First-principles data

PBEsol predicts that InAgO (C2/c) has a density of 6.976 g/cm³, a mean nearest-neighbour distance of 2.156 Å, a cell parameter a of 6.244 Å, a lattice parameter b of 7.827 Å, a cell parameter along the c axis of 9.305 Å and an interaxial angle β in the conventional cell of 91.81 degrees.

rev-vdW-DF2 predicts that WMo3Se8 (Imm2, orthorhombic) has a density of 7.438 g/cm³, a mean nearest-neighbour distance of 2.541 Å, a cell parameter a of 3.303 Å, a lattice parameter b of 26.07 Å, a cell parameter along the c axis of 5.721 Å and an average Se-site bond length (3 nearest neighbors) of 2.541 Å.

PBE gives B2NP (P3m1) a density of 3.125 g/cm³, a mean nearest-neighbour distance of 1.699 Å, a cell parameter a of 2.897 Å, a cell parameter along the c axis of 4.871 Å and a mean first-shell distance at the B site of 1.762 Å.

PBE gives Hf4TiCN4 (R3m, rhombohedral) a density of 12.02 g/cm³, a mean nearest-neighbour distance of 2.240 Å, a cell parameter a of 3.198 Å, a cell parameter along the c axis of 38.82 Å and an average Ti-site bond length (6 nearest neighbors) of 2.200 Å.